bare Ir(111), band of the umbrella of CH3 bonded to N (mixed with the antisymmetric deformation of CH3 bonded to Si; 2 modes per cell) at the reacting site before the step SiMe3* → SiMe2* + Me* (earlier: SiMe3(NMe2) dissociates at its bond to NMe2), 1.0 nm² cell / r²SCAN+rVV10 / relative contribution of the named vibration to the band 71 %
α-cristobalite SiO<sub>2</sub>(101) slab bearing 4.9 single silanols (≡Si-OH) per square nanometer of surface, band of the Hf-O stretch of OH bonded to Hf (mixed with the Zr-O stretch of O bonded to Hf and Zr; one mode per cell) at the reacting site after the step Hf-O-H* + ZrCl4 → Hf-O-ZrCl3* + HCl (earlier: HfCl4 binds at O-H and loses Cl as HCl, then H2O replaces the grafted group's Cl with OH, releasing HCl (three times)), A<sub>cell</sub> = 1.6 nm² / r²SCAN+rVV10 (remark: the product may have lower forms; less sure, as it couples to atoms that were held) / relative contribution of the named vibration to the band 58 %